| formula | space group | system | method | remark | defect formation enthalpy ΔH_f [eV] |
|---|---|---|---|---|---|
| Sr2PtNi3Sb4 | P-4m2, No. 115 | neutral antisite platinum on the antimony sublattice (site 2 of 3), 30-atom cell, from the pure elements | HSE06 | doubtful: it includes the strain energy of another functional's geometry | 0.39 |
| YNi4Sb2 | P4_2/mnm, No. 136 | neutral yttrium vacancy, 28-atom cell, from the pure elements | rev-vdW-DF2 | doubtful: it includes the strain energy of another functional's geometry | 2.35 |
| TiPt2Al | P4/mmm, No. 123 | neutral titanium vacancy, 32-atom cell, from the pure elements | SCAN+rVV10 | doubtful: it includes the strain energy of another functional's geometry | 2.46 |
| Pb6SnSe7 | C2/m, No. 12 | neutral antisite lead on the selenium sublattice (site 1 of 4), 42-atom cell, from the pure elements | PET-OMAD-S (machine-learned potential) | - | 2.26 |
| Cs2PdI2Br4 | I4/mmm, No. 139 | neutral cesium vacancy, 36-atom cell, from the pure elements | SevenNet-0 (machine-learned potential) | - | 3.39 |
| LaTl2BiSe4 | P2/m, No. 10 | neutral antisite bismuth on the thallium sublattice (site 1 of 2), 32-atom cell, from the pure elements | r2SCAN | - | 1.93 |
| ordered Ta1.5Nb0.5CN | P-6m2, No. 187 | neutral antisite tantalum on the niobium sublattice, 32-atom cell, from the pure elements | r2SCAN+SOC | doubtful: it includes the strain energy of another functional's geometry | -0.08 |
| MgCd5Te6 | P-4m2, No. 115 | neutral antisite magnesium on the cadmium sublattice (site 1 of 3), 24-atom cell, from the pure elements | r2SCAN | - | -0.98 |
| RaB2SnO6 | R-3, No. 148 | neutral radium vacancy, 40-atom cell, from the pure elements | r2SCAN+D3(BJ)-ATM | doubtful: the cell's symmetry or starting geometry may have kept it from a lower structure | 11.48 |
| BaBiBO4 (barium bismuth oxyborate) | C2/m, No. 12 | neutral oxygen self-interstitial, 42-atom cell, from the pure elements | HSE06 | - | 0.80 |
| Ru4Ir | R-3m, No. 166 | neutral nitrogen at an interstitial site, 35-atom cell, Ru-rich | r2SCAN | - | 0.51 |
| Ba3Nb4O12 | Im-3m, No. 229 | neutral hydrogen at an interstitial site, 38-atom cell, from the pure elements | r2SCAN | doubtful | 0.96 |
| In4NP2As | Amm2 | neutral O interstitial, 32-atom cell, from the pure elements | HSE06 | doubtful: it includes the strain energy of another functional's geometry | -1.64 |
| Nb2W2MoC5 | P3m1 | neutral W vacancy (site 1 of 2), 40-atom cell, from the pure elements | PBEsol | - | 6.23 |
| Y8GaSb3Te4 | R-3m | neutral Ga-on-Sb antisite, 32-atom cell, from the pure elements | LDA | doubtful: it includes the strain energy of another functional's geometry | 1.67 |
| Cd2HgSTe2 | I-4m2 | neutral Cd-on-Te antisite, 30-atom cell, from the pure elements | r2SCAN | doubtful: it includes the strain energy of another functional's geometry | 2.28 |
| Ca2Ni3GaGe4 | P-4m2 | neutral Ni vacancy (4-fold site), 30-atom cell, from the pure elements | r2SCAN | - | 0.60 |
| CsRb2Ag3Bi2 | R-3m, No. 166 | neutral hydrogen at an interstitial site, 32-atom cell, from the pure elements | HSE06 | doubtful: it includes the strain energy of another functional's geometry | 1.29 |
| Mg2ZrRh | C2/m | neutral Rh vacancy, 32-atom cell, from the pure elements | PET-OMAD-S (machine-learned potential) | - | 1.98 |
| TiSn3S6Se2 | P-3m1 | neutral S vacancy (site 1 of 3), 36-atom cell, from the pure elements | HSE06+D3(BJ) | doubtful: it includes the strain energy of another functional's geometry | 1.99 |
| ordered Sn0.0625Ge0.75Si0.1875 | Pm, No. 6 | neutral antisite germanium on the silicon sublattice (site 3 of 3), 32-atom cell, from the pure elements | rVV10 | doubtful: it includes the strain energy of another functional's geometry | 0.04 |
| ZrSHBr | - | neutral Zr vacancy in a sheet, 48-atom cell, from the pure elements | PBEsol | - | 5.88 |
| YLuSc2O6 | R3, No. 146 | neutral scandium vacancy (site 2 of 2), 40-atom cell, from the pure elements | r2SCAN+D3(BJ) | - | 14.46 |
| LiFePO4 | Cmcm | neutral Fe vacancy, 28-atom cell, from the pure elements | HSE06 | doubtful: it includes the strain energy of another functional's geometry | 3.26 |